Computed values

Calculations on ordered Ba0.25Ca0.75O (Cmmm, no. 65) (at 4.5 GPa) with GGA-PBEsol yield a volume of 14.8 Å³ per atom. Calculations on Rb2MoOCl5 (I4mm, no. 107) with r²SCAN yield a volume of 27.3 Å³ per atom. With r²SCAN, we obtain for TiRhCoGa (F-43m, no. 216) (remark: not the ground state) a volume of 13.3 Å³ per atom. With r²SCAN, we obtain for MnFeCo3Ni3 (Cmmm, no. 65) (remark: doubtful: it includes the strain energy of another functional's geometry) an energy relative to the C2/m order of 1.884 meV/atom. With GGA-PBEsol, we obtain for Ti3Se4 (C2/m) (+1.2% shear strain between [010] and [001]) (remark: doubtful) a largest spin moment on one atom of 0.135 μB. With r²SCAN, we obtain for KScIn2Br6 (R3, no. 146) a computed band gap of 2.79 eV. Calculations on HfFe5 (F-43m, no. 216) with PET-OMat-S (machine-learned potential) yield a formation energy of -0.13 eV per atom. Calculations on RbCuMnTe2 (I-4m2, no. 119) (+1.2% uniaxial strain along [001]) with mBJ yield a largest spin moment on one atom of 4.158 μB.